DFT results

We ran HSE06 on BiNbO4 (C2/c) (+2% biaxial strain in the (001) plane, other dimensions held) and found that its mean distance to the nearest neighbour is 1.968 Å, its shortest distance from Bi to its first shell of neighbours is 2.410 Å and its longest distance from Bi to its first shell of neighbours is 2.590 Å.
When BaMnO2 (Cmcm) (with the lattice vectors of BaCuO2) is calculated with r²SCAN, the mean distance to the nearest neighbour is 2.068 Å and the mean distance from the Mn site to its 4 nearest neighbours is 1.959 Å.
We ran r²SCAN on WP2 (C2/m) (+3% biaxial strain in the (100) plane, other dimensions held) and found that its mean distance to the nearest neighbour is 2.420 Å, its shortest distance from P to its first shell of neighbours is 2.221 Å and its longest distance from P to its first shell of neighbours is 2.798 Å.
We ran r²SCAN on Pt2Si (Immm) (with the lattice vectors of Cu2Si) and found that its mean distance to the nearest neighbour is 2.456 Å and its mean distance from the Pt site to its 12 nearest neighbours is 2.572 Å.
We ran r²SCAN on Sn4SSeTe2 (R3m) (with the lattice vectors of Pb4SSeTe2) and found that its mean distance to the nearest neighbour is 2.972 Å and its mean distance from the Sn site to its 6 nearest neighbours is 3.166 Å.
We ran r²SCAN on SnSi3 (P3m1) (+1.5% biaxial strain in the (0001) plane, other dimensions held) and found that its mean distance to the nearest neighbour is 2.441 Å, its shortest distance from Sn to its first shell of neighbours is 2.551 Å and its longest distance from Sn to its first shell of neighbours is 2.620 Å.
We ran r²SCAN on Y4AsSbBi2 (P2/m) (with the lattice vectors of Sc4AsSbBi2) and found that its mean distance to the nearest neighbour is 2.877 Å and its mean distance from the Y site to its 6 nearest neighbours is 2.924 Å.
We ran r²SCAN on Mg3CdO4 (C2/m) (on the lattice of Mg3ZnO4) and found that its mean distance to the nearest neighbour is 2.046 Å and its mean distance from the Cd site to its 6 nearest neighbours is 2.227 Å.
When LaNiO3 (Imma) (+1.5% shear, axes [010] and [001]) is calculated with r²SCAN, the mean distance to the nearest neighbour is 2.025 Å, the shortest distance from Ni to its first shell of neighbours is 1.913 Å and the longest distance from Ni to its first shell of neighbours is 1.927 Å.
We ran r²SCAN on La2CuO2 (I4/mmm) (with the lattice vectors of La2ZnO2) and found that its mean distance to the nearest neighbour is 2.623 Å and its mean distance from the Cu site to its 22 nearest neighbours is 3.830 Å.
We ran r²SCAN on TiMo2TaSi4 (Pmm2) ([010] axis strained by +3%, remaining dimensions unchanged) and found that its mean distance to the nearest neighbour is 2.627 Å, its shortest distance from Si to its first shell of neighbours is 2.589 Å and its longest distance from Si to its first shell of neighbours is 3.114 Å.
When L12 Fe3Ga (Pm-3m) (+1.5% shear strain between [001] and [110]) is calculated with r²SCAN, the mean distance to the nearest neighbour is 2.561 Å, the shortest distance from Ga to its first shell of neighbours is 2.561 Å and the longest distance from Ga to its first shell of neighbours is 2.588 Å.
When TeSe3O12 (P2) (+1.5% shear, axes [001] and [010]) is calculated with r²SCAN, the mean distance to the nearest neighbour is 1.804 Å, the shortest distance from Se to its first shell of neighbours is 1.766 Å and the longest distance from Se to its first shell of neighbours is 1.882 Å.
When ZnS (P6_3mc) (+3% biaxial strain parallel to (0001), zero out-of-plane strain) is calculated with r²SCAN, the mean distance to the nearest neighbour is 2.362 Å, the shortest distance from Zn to its first shell of neighbours is 2.361 Å and the longest distance from Zn to its first shell of neighbours is 2.389 Å.
When Pd2B (C2/m) (with the lattice vectors of Ni2B) is calculated with r²SCAN, the mean distance to the nearest neighbour is 1.955 Å and the mean distance from the Pd site to its first shell of neighbours is 2.368 Å.
We ran r²SCAN on Mg2GaSi (Amm2) (-2.25% uniaxial strain along [100], other dimensions held) and found that its mean distance to the nearest neighbour is 2.562 Å, its shortest distance from Ga to its first shell of neighbours is 2.434 Å and its longest distance from Ga to its first shell of neighbours is 2.920 Å.